First-principles data

strained cells' levels (r2SCAN, without spin-orbit coupling) run on MgHg2Te3 (space group Cc) finished: deformation potential Ξ of the conduction band = 4.8 eV
strained cells' levels (r2SCAN, without spin-orbit coupling) run on CdMgGe2P4 (space group I-4, no. 82) finished: deformation potential Ξ of the conduction band = 1.9 eV